Calculated properties

We ran LDA on r2SCAN+rVV10 geometries on a free-standing 6-cation-layer film of hexagonal P-3m1 La2O3 with (0001) faces (clean 2×2 slab cell, 1 Lu replacing La per 53 Å² cell, dopants in the surface cation layer, indices w.r.t. the 3.9 × 3.9 × 6.1 Å cell) (remark: the same calculation in r2SCAN+rVV10 missed its lab check) and found that its segregation energy of Lu from the film's middle, negative if favorable is 0.406 eV per Lu.
We ran r2SCAN on r2SCAN+rVV10 geometries on a free-standing (101) film of 6 cation layers cut from tetragonal (P42/nmc) ZrO2 (indexed on a 3.6 × 3.6 × 5.2 Å cell, bare, doped with 2 Lu for Zr and 1 O vacancy per 45 Å² cell, dopants in the outermost cation layer) (remark: the same calculation in r2SCAN+rVV10 missed its lab check; the doped film is only metastable with the dopants in the middle) and found that its segregation energy of Lu from the film's middle, negative if favorable is -0.394 eV per Lu.
We ran one-shot HSE06 on r2SCAN+rVV10 orbitals and geometries on a substrate-free Hf0.5Zr0.5O2 film 6 cation layers thick, cut parallel to the (101) plane of the tetragonal P42/nmc crystal (indexing cell 3.6 × 3.6 × 5.2 Å, Hf–Zr alternating-plane order, bare faces, 2 Lu-for-Hf and 1 O vacancy per 45 Å² cell, dopants in the surface cation layer) (remark: the same calculation in r2SCAN+rVV10 missed its lab check; the doped film is only metastable; the doped film is only metastable with the dopants in the middle; includes a rearrangement of a face with the dopants in the middle) and found that its segregation energy of Lu from the film's middle, negative if favorable is -0.450 eV per Lu.
We ran r2SCAN+rVV10 on an unsupported (110) slab of rutile TiO2 (space group P42/mnm) containing 6 cation layers ((2×1) slab cell, clean, 2 Lu-for-Ti substitution and 1 V_O per 38 Å² surface unit cell, dopants in the surface cation plane) (remark: this method missed its lab check) and found that its segregation energy of Lu from the film's middle, negative if favorable is -0.630 eV per Lu.